First-principles data

| Compound | Case | Functional | Remark | Result |
|---|---|---|---|---|
| reaction Ru(acac)2* + H* → Ru(acac)* + Hacac* on Al/Ru-terminated RuAl(110) | Hacac: acetylacetone (enol), acac: acetylacetonate | optB88-vdW//rev-vdW-DF2 | this method puts whole depositions too far uphill | reaction energy (each species adsorbed separately) 0.53 eV |
| OH-terminated amorphous SiO2 (4.1 OH/nm²) | reaction O-H* + O-Sb(NMe2)2* → (O)2Sb(NMe2)* + HNMe2 (later ligand exchange; following O-H* + Sb(NMe2)3 → O-Sb(NMe2)2* + HNMe2; the grafted Sb is bonded to one O of the surface), lateral cell area of 1.45 nm² | r2SCAN+rVV10 | not checked against measurements; one patch of a glass that a learned potential made | reaction energy (to the separated products, at the best site found) 0.43 eV |
| dissociation of adsorbed SiF2I2 into adsorbed SiFI2 and F on Ni/Si-terminated NiSi(010) (b < a < c setting) | - | RPBE//rev-vdW-DF2 | not checked against measurements | reaction energy (each species adsorbed separately) -0.95 eV |
| H-free amorphous silicon oxycarbide with 9 at.% C (Si42C10O64 model) | reaction Si-C + CH3OH → Si-OCH3 + H-C of one molecule with one Si-C bond, at one 2.05 Å Si–C bond selected for a low transition-state energy, attacked Si coordinated by 2 O and 2 C, leaving C by 4 Si at 100°, 101° and 113° to that bond | rev-vdW-DF2 on r2SCAN+rVV10 geometries | the same calculation in r2SCAN+rVV10 missed its lab check on reaction energies; the glass is a bond-switching model | reaction energy (from the free gas and the empty glass, negative if favourable) -0.76 eV |
| reaction CH3* → CH2* + H* on Si-terminated NiSi2(111) precovered with 5.2 CH3 per nm² | lateral cell area: 1.15 nm² | r2SCAN+rVV10//rev-vdW-DF2 | not checked against measurements | reaction energy (each species adsorbed separately) 0.79 eV |
| AlH2(dmap)* → AlH2* + dmap* on the Al-terminated Ni2Al3(10-11) surface | dmap: 1-dimethylamino-2-propoxide | rev-vdW-DF2 | this method puts whole depositions too far uphill | reaction energy (each species adsorbed separately) 0.15 eV |
| SiBrCl3* → SiCl3* + Br* on Si-terminated HfSi(210) (b < c < a) | - | r2SCAN+rVV10//rev-vdW-DF2 | not checked against measurements | reaction energy (each species adsorbed separately) -2.16 eV |
| the reaction NiH(tmeda)Cl* → Ni(tmeda)Cl* + H* on Al-terminated NiAl(100) | tmeda: tetramethylethylenediamine | RPBE//rev-vdW-DF2 | this method puts whole depositions too far uphill | reaction energy (each species adsorbed separately) 0.06 eV |
| reaction Cu(CH3CH(CH2)CH3)* + H* → Cu* + CH3CH(CH3)CH3* on Al/Cu-terminated η2-CuAl(001) (axes b < c < a) | - | RPBE//rev-vdW-DF2 | this method puts whole depositions too far uphill | reaction energy (each species adsorbed separately) -0.17 eV |
| Ru(10-10) with 1.1 Cl/nm² on the terrace | etch step *RuCl2 + *Cl → RuCl3(g) (the Ru is an adatom, and takes Cl from the terrace), A = 0.92 nm² per surface cell | RPBE//r2SCAN+rVV10 | not checked against measurements; its electronic state is in doubt; r2SCAN+rVV10's magnetism here may be an artefact; the open-shell product is less sure | reaction energy (to the separated products) 5.39 eV; desorption energy of the gaseous product 4.93 eV |
| hydroxylated wurtzite ZnO(0001) (5.6 bridging OH nm⁻²) | reaction OH* + H2S → SH* + H2O (surface group's replacement), lateral cell area of 1.08 nm² | RPBE//r2SCAN+rVV10 | not checked against measurements; the polar slab has an unscreened field; the product isn't quite the equation's | reaction energy (from the separated reactants to the adsorbed products, before desorption) -1.27 eV |
| hydroxylated α-Al2O3(0001), with 15.3 bridging OH per nm² | reaction O-H* + O-Ga(OH)2* → (O)2Ga(OH)* + H2O (condensation; following O-H* + GaMe3 → O-GaMe2* + CH4 and then O-GaMe2* + H2O → O-GaMe(OH)* + CH4 and then O-GaMe(OH)* + H2O → O-Ga(OH)2* + CH4; the grafted Ga is bonded to one O and one OH of the surface), 1.37 nm² cell | RPBE//r2SCAN+rVV10 | not checked against measurements | reaction energy (to the separated products) 0.66 eV; reaction energy (to the separated products, at the best site found) 0.05 eV; reaction energy (to the adsorbed products, before desorption) 0.34 eV; desorption energy of the gaseous product 0.32 eV |